Simulation summary

crystal  symmetry  case  theory  remark  result
Mn2Pd3Ag4Au2  C2/m  -  OFR2  -  electronic DOS in a window of about ±0.4 eV centered on the Fermi energy 0.365 states/eV per atom; spin polarization around the Fermi energy -23.62 %; largest local spin magnetic moment μ_spin 4.054 μ_B
In4Ga3PAs6  P1  neutral V(In) center (site 1 of 4), 28 atoms/cell  HSE06  -  theoretical largest energy gap near the Fermi level 0.472 eV; theoretical electronic gap between occupied and empty levels 0.000 eV
Fe4AlSi3  P4/mmm  neutral V(Si) center (site 2 of 3), 32 atoms/cell  GGA-PBEsol  -  electronic DOS in a window of about ±0.4 eV centered on the Fermi energy 0.813 states/eV per atom
TiAl3  R-3m  neutral Al-on-Ti antisite, 36-atom cell, Ti-rich  TM  doubtful: it includes the strain energy of another functional's geometry  formation enthalpy 0.04 eV
B20 RuSi  -  Te(Si) center, 1 out of 16  r²SCAN  -  theoretical electronic gap between occupied and empty levels 0.000 eV
Sn2As2Te5  P-3m1  -  rVV10  -  theoretical largest energy gap near the Fermi level 0.222 eV; theoretical electronic gap between occupied and empty levels 0.222 eV
BaNiGe2  R-3m  (11-20) surface, 6.1 Å film  HSEsol+SOC  -  theoretical band gap 0.00 eV
W3TaMo2Al2  Pmm2  -  PET-OMAD-S (machine-learned potential)  -  compression modulus 227 GPa
Mg3Cd2Zn2O7  Cm  neutral Zn vacancy (site 1 of 2), 42-atom cell  LDA  -  theoretical largest energy gap near the Fermi level 0.957 eV; theoretical electronic gap between occupied and empty levels 0.000 eV
LiNbO3-type ZnSnO3  -  Bi(Zn) center, 1 out of 8  SevenNet-0 (machine-learned potential)  -  energy of substitution 1.80 eV
NbMoPtAl5  Pmm2  -  r²SCAN  -  electronic DOS in a window of about ±0.4 eV centered on the Fermi energy 0.422 states/eV per atom
InAl3PAs3  R3m  (11-20) surface, 8.1 Å film  HISS  -  theoretical direct gap Eg,dir 2.493 eV
Sb2S2Te  R3m  -  r2SCAN+D3(BJ)  -  average volume per atom 26.7 Å3/atom
ordered Hf0.5Zr0.5O2  I41md  neutral V(Hf) center, 48 atoms/cell  r²SCAN  -  largest displacement magnitude among host-lattice atoms 0.239 angstrom
MgHg2ZnS4  R3m  Au substituting for Zn, 1 in 4  r²SCAN  -  lattice parameter a 4.058 angstrom; unit cell dimension c 39.75 angstrom; average distance from the dopant site to its 4 nearest neighbors 2.496 angstrom; lattice volume change on a per-atom basis 0.662 %
Ti4AgAl5  P4/mmm  -  EAM (force field)  -  C44 26.92 GPa; Poisson's ratio (Hill) 0.360; vL (polycrystal) 4.953 km s⁻¹; transverse elastic wave velocity in the polycrystal 2.319 km s⁻¹; θD from the mean sound velocity 300.2 K
In2S3  Cmc21  sheet, layer number N = 1  HSE06+D3  -  conduction band minimum below the vacuum level 4.51 eV
Mg2Si3O8  C2/m  -  PBEsol+D3(BJ)  -  average electron effective mass 0.41 m0
AgBiF4  I41md  -  HLE17  doubtful  directionally averaged hole effective mass (harmonic mean) 3.572 m0
Ti3MoGa2  P4/mmm  -  HSE06  -  electronic DOS in a window of about ±0.4 eV centered on the Fermi energy 0.416 states/eV per atom
TiMo3S7Te  P3m1  neutral S vacancy (site 5 of 7), 36-atom cell, from the pure elements  rVV10  -  formation enthalpy 3.13 eV
CeCoSi2  Cmcm  Ge substituting for Si (3-fold site), 1 in 16  r²SCAN  doubtful: two programs disagree under PBEsol  electronic DOS in a window of about ±0.4 eV centered on the Fermi energy 1.188 states/eV per atom
AcCN2F  P21/m  -  GGA-PBEsol  -  average volume per atom 14.3 Å3/atom
Fe3Pt5Co2  P2/m  -  MACE-MPA-0 (machine-learned potential)  -  formation energy per atom -0.19 eV/atom